First-principles data

Within r2SCAN, a-SiO₂/a-InGaZnO₄ interface with a nearby oxygen vacancy (0.7 Å into the amorphous InGaZnO4 from interface 2) (remark: one site in one model; one charge is only metastable; the same calculation in HSE06 missed its lab check) is found to have a thermodynamic transition level ε(0/-1) relative to the valence band maximum of amorphous InGaZnO₄ of 3.48 eV.